Simulation summary

Compound; Space group; System; Method; Average frequency-normalised phonon linewidth at 200 K (Boltzmann transport, r2SCAN) [%]; Coherence fraction κC/(κP + κC) at 200 K from r2SCAN BTE calculations [%]
Cd3Zn5Br16; C2; temperature: 200; Boltzmann equation in r²SCAN+rVV10; 2.57; 38.71